Computed values

Calculations on Na₃HgF₆ [R3, #146] (at 8 gigapascals) with DFT-r2SCAN yield a lattice constant a of 5.635 Å, a lattice constant c of 13.51 Å, a density of 5.144 g/cm³, a mean distance to the nearest neighbour of 2.134 Å, a shortest distance from F to its first shell of neighbours of 2.129 Å and a longest distance from F to its first shell of neighbours of 2.275 Å.
With DFT-r2SCAN, we obtain for Mg2CoPtCu4 [I4/mmm] (remark: not the ground state) a density of 8.708 g/cm³, a mean distance to the nearest neighbour of 2.649 Å, a lattice constant a of 5.349 Å, a lattice constant c of 7.420 Å and a mean distance from the Co site to its 12 nearest neighbours of 2.658 Å.